| Formula | Symmetry | Case | Method | Remark | Result |
|---|---|---|---|---|---|
| amorphous 2:1:3 indium-gallium-zinc oxide | - | In atom (bonded to 5 O; to 6 O without the defect; 2.62 Å from the defect) at an O vacancy (charge 0; the missing O was bonded to 3 In; nearest metals In at 1.9 Å, In at 2.0 Å, In at 2.6 Å, Ga at 2.7 Å and Ga at 3.2 Å) | HSE06 on r²SCAN geometries | such values missed their lab check, which had only other elements; a learned potential made the glass | indium-115 quadrupolar coupling C_Q 277 MHz |
| amorphous Al2O3 with a surface OH density of 7.2 nm⁻² | - | band of the bend of OH bonded to Al (mixed with the antisymmetric Al-O stretch of OH bonded to three Al; the lower in wavenumber of 2 such; one mode per cell) at the reacting site before the step O-H* + HfCl4 → O-HfCl3* + HCl, cell area 1.1 nm² | PBEsol | such values missed their lab check in r2SCAN+rVV10; one small patch, and a learned potential made the glass; other bonds also changed, which the equation doesn't show; less sure, as it couples to atoms that were held | harmonic normal-mode frequency 651 1/cm |
| Zn2SnO4 (P4122):F_O 6.25%, 3.1×10²¹ cm⁻³ | - | periodic dopant array (neutral), site among 3 Zn and 1 Sn, lattice not relaxed for doping (undoped r2SCAN), site symmetry 1, without SOC | TASK on r²SCAN geometries | the same calculation in HSE06 missed its lab check; another form is close in energy, and other methods may prefer it | c-axis optical effective mass of the undoped host at the same electron density in the rigid-band approximation 0.599 m_0; optical effective mass perpendicular to the c axis (undoped host, rigid bands, same electron concentration) 0.630 m_0 |
| diffusion of the pair of substitutional Si and a vacancy on Hf sites in bulk monoclinic HfO2 | - | defect charge state -4 | HSE06 | the same calculation in r2SCAN missed its lab check; no finite-size charge correction | activation energy for migration 4.31 eV |
| near-interfacial H_i defect in the SiO2-on-Si(001) structure (model #2) | - | d = 7.0 Å into Si from interface 2, 2-fold Si coordination for q = +1, 1-fold for q = -1 | HISS | one site in one model; its depth differs with its charge; the same calculation in HSE06 missed its lab check | disproportionation energy U_eff for 2 D^q → D^(q+1) + D^(q−1), q = 0 -0.13 eV |
| β-gallia | C2/m, #12 | S–vacancy complex (S_{O}–Va_{O}), 3-fold Ga-coordinated O site (mean distance 1.91 Å) and 4-fold Ga-coordinated O site (mean distance 2.01 Å), total magnetic moment 0 μB for q = +2 and 1 μB for q = +1, metastable configuration for q = +1 | DD-r²SCAN | one charge is never the lowest (negative U); the host also self-traps holes; such values missed their lab check | PL band width W(0 K) for hole capture by the +1 state 0.56 eV |
| MoF6(ads) → MoF5(ads) + F(ads) on MoSi2(112) (tetragonal, Si termination, Cl precoverage 6.5 nm⁻²) | - | surface cell area 1.24 nm² | harmonic transition-state theory on RPBE//rev-vdW-DF2 | the surface itself rearranges; the layer rearranges into a higher form than its reference, and a lower one may exist; may include a further rebuilding of the surface; may be too fast, as any rise to the separated fragments isn't counted; the reactant is unbound in this method, so this means little | log₁₀ of the forward rate constant k_f (s⁻¹) at 200 °C 10.9; log₁₀ of the forward rate constant k_f (s⁻¹) at 300 °C 11.1; log₁₀ of the forward rate constant k_f (s⁻¹) at 400 °C 11.3 |
| bare Si0.5Ge0.5(100) in the p(2×2) buckled-dimer reconstruction | - | Cl atom (bonded to Mo) of intact adsorbed MoO2Cl2, 0.82 nm⁻² coverage | r²SCAN ΔSCF on r²SCAN+rVV10 geometries | not checked against measurements; one random arrangement of the alloy; at best metastable, as a reacted form is lower | initial-state contribution to the chlorine 2p3/2 chemical shift from chlorine bonded to molybdenum in MoO2Cl2 vapour -0.76 eV |
| excess Au atom in non-crystalline Cu50Zr50 | - | relaxation started from the biggest holes in the network, averaged over sites | r2SCAN | a learned potential made the glass | magnetic moment of Au at rest 0 Bohr magnetons; shortest interatomic distance from Au after relaxation 2.61 angstrom |
| B-doped silica glass with B/Si = 4/15 (simulated as Si30B8O72) | - | one H2O molecule | transition-state theory on r²SCAN on r²SCAN+rVV10 geometries | not checked against measurements; the glass is a bond-switching model; uncertain by an order of magnitude or more; a real film may be far more permeable; in some cells what the saddle joins is unconfirmed, or the barrier is only a lower bound for its path, or a lower path may be missing | log10 of the permeability coefficient in mol/(m·s·Pa) at infinite dilution and 200 °C, median over 5 simulation cells -20.5; log10 of the permeability coefficient in mol/(m·s·Pa) at infinite dilution and 400 °C, median over 5 simulation cells -19.2; log10 of the permeability coefficient in mol/(m·s·Pa) at infinite dilution and 900 °C, median over 5 simulation cells -17.7 |
| amorphous 1:3:6 indium-gallium-zinc oxide | - | Zn atom (bonded to 4 O; 3.13 Å from the defect) at interstitial H (charge -1; as a hydroxyl; nearest metals Zn at 2.4 Å, Zn at 2.4 Å, Ga at 2.6 Å, In at 2.7 Å and Ga at 3.0 Å) | LAK on r²SCAN geometries | such values missed their lab check; a learned potential made the glass; metals trap two of the electrons, and in HSE06 such forms are almost never as stable as charge +1; includes a lasting rearrangement of the glass | ⁶⁷Zn C_Q 18.0 MHz |
| the gas-phase dissociative ionization e⁻ + AuCl(PMe3) → Au(PMe3)⁺ + Cl + 2 e⁻ | - | - | CCSD(T)//ωB97X-D3(BJ) | not checked against measurements | 0 K thermochemical limit for the reaction 10.25 eV |
| V_O near the interface of orthorhombic Hf0.5Zr0.5O2 with its (100) face on amorphous Al2O3 | - | 2.1 Å into orthorhombic Hf0.5Zr0.5O2 from interface 1, site bonded to 2 Hf + 1 Zr | HSE06 | one site in one model; this method missed its lab check | a_iso (91Zr, atom with the most spin, q = -1) 16.0 MHz |
| reaction AlCpCl* → AlCl* + (Cp)* on Al-terminated D023-ZrAl3(110) | - | - | r²SCAN+rVV10//rev-vdW-DF2 | this method puts whole depositions too far uphill | ΔE_rxn (species adsorbed separately) 0.21 eV |
| nitrogen dangling bond with two Si neighbours and one Ga neighbour plus an added H atom, near the interface of Si3N4 grown on the polar faces of GaN | - | 1.3 Å deep in a-Si3N4 on Ga-face GaN (0001), interface 1 | HSE06 | one site in one model; the carrier is trapped on other atoms nearby; a lower structure may be missing; a form with H as a separate proton is probably lower; not checked against measurements | H binding energy at fixed charge state q = 0 (free-atom reference, positive = bound) 4.51 eV |
| gallium(III) nitride | - | Li–Si complex (Li_{Ga}–Si_{Ga}), charge +1, spin 1, about C1 symmetry, nucleus: Ga with 4 N at 1.93 to 1.95 Å, 1.95 Å from the atom with the most spin | HSE06 | the isotropic part lacks core polarization | ⁶⁹Ga principal hyperfine coupling constant (smallest in magnitude) -48.9 MHz; ⁶⁹Ga A-tensor eigenvalue of intermediate magnitude -50.0 MHz; largest-magnitude principal value of the ⁶⁹Ga hyperfine tensor -51.4 MHz |
| interstitial hydrogen in amorphous indium hafnium zinc oxide (In:Hf:Zn = 3:1:2) | - | q = -1, hydroxyl with O–Zn = 1.98 Å and O–Hf = 2.21 Å, next O at 1.87 Å from H | r2SCAN | a learned potential made the glass; this method's wavenumbers just missed their lab check | harmonic O–H stretch wavenumber 3482 1/cm; R_O-H 0.976 angstrom; Bader charge on H 0.58 e |
| amorphous Ga-Zn oxide (Ga:Zn = 1:1) | - | O atom (bonded to 1 Ga and 2 Zn; 3.00 Å from the defect) at an O vacancy holding one H (charge +1; as H on metal; the missing O was bonded to 2 Ga and 1 Zn; nearest metals Ga at 1.5 Å, Ga at 2.1 Å, Zn at 2.3 Å, Ga at 3.3 Å and Ga at 3.4 Å) | HSE06 on r²SCAN geometries | such values missed their lab check; a learned potential made the glass; the sign means little, as η is near 1 | C_Q(¹⁷O) 4.41 MHz |
| an extra Ni atom in amorphous SiO2 with one OH group to six Si | - | charge 0, mean over cells' lowest sites | HSE06 on r²SCAN geometries | not checked against measurements; the glass is a bond-switching model; the glass settled further in some cells | incorporation energy relative to an isolated Ni atom -1.74 eV |
| Cu (fcc) sigma-3 (112)[1-10] symmetric tilt grain boundary containing Ga | - | area per solute atom of 0.63 nm² | r2SCAN | not checked against measurements | solute energy at the fracture surface, left in place after cleavage, relative to substitutional solution in bulk Cu (negative = segregates) -0.46 eV |
| amorphous oxide of Ga and Zn in the atomic ratio 1:2 | - | Ga atom (bonded to 4 O; 3.72 Å from the defect) at an O vacancy holding two H (charge +2; as one H on metal and a hydroxyl; the missing O was bonded to 2 Ga and 1 Zn; nearest metals Ga at 1.9 Å, Ga at 1.9 Å, Ga at 2.9 Å, Zn at 3.0 Å and Zn at 3.3 Å) | r2SCAN | such values missed their lab check; a learned potential made the glass | ⁷¹Ga quadrupole coupling C_Q (eQV_zz/h) 16.2 MHz; electric-field-gradient (EFG) asymmetry η 0.85 |
| aqueous-phase oxidation of Si(SiH3)F2-SiH3 (a model cluster for silicon) by HO2⁻ at the Si-Si bond | - | 1 additional explicit water molecule(s), etchant 1 mol/L, stepwise oxidation | DLPNO-CCSD(T)/CBS//B3LYP-D4 plus ωB97M-V/SMD solvation | this method missed its lab check; with so few waters the separated reactants lie too high, so the etchant seems too reactive | Gibbs energy of the fourth transition state relative to the separated reactants (2 Si-O bonds form, Si-Si breaks, O-O breaks and H transfer, 25 °C) -39.5 kJ/mol; relative Gibbs energy of the post-reaction complex (25 °C, separated reactants as zero) -617.1 kJ mol⁻¹ |
| bixbyite yttrium(III) oxide | - | Sb at the Y position (Sb_{Y}), charge -3, spin 1/2, on the Y site with 6 O at a mean 2.28 Å, about C2 symmetry, nucleus: O with 3 Y at 2.20 to 2.23 Å, 3.26 Å from the atom with the most spin, mean of 2 alike | r²SCAN on HSE06 geometries | this charge is never the stable one; in a test radical the isotropic part was over 25% off the all-electron value | a_iso(¹⁷O) -14.4 MHz; anisotropic part b of the ¹⁷O hyperfine interaction (A∥ = a_iso + 2b) -3.59 MHz |
| bare NiSi(010), in the setting Pnma, whose b is the shortest axis | - | Cl atom (bonded to Ta, and to Ni of the surface; Cl-Ta 2.44 Å, Cl-surface Ni 2.31 Å) of intact adsorbed TaCl5, coverage 0.89 per nm² | r²SCAN ΔSCF on r²SCAN+rVV10 geometries | not checked against measurements; the thin slab distorts; the surface is metastable, as it has a lower form; at best metastable, as a reacted form is lower | ΔE_B(Cl 2p3/2) + Φ(adsorbate-free surface), relative to the average over 5 Cl bonded to Ta in gaseous TaCl5 -2.46 eV; initial-state part of the Cl 2p3/2 shift (relative to Cl bonded to Ta in gaseous TaCl5, a mean over 5 such atoms, after adding the adsorbate-free surface's work function) -0.22 eV; final-state (screening) part of the Cl 2p3/2 shift (relative to Cl bonded to Ta in gaseous TaCl5, a mean over 5 such atoms, after adding the adsorbate-free surface's work function) -2.24 eV |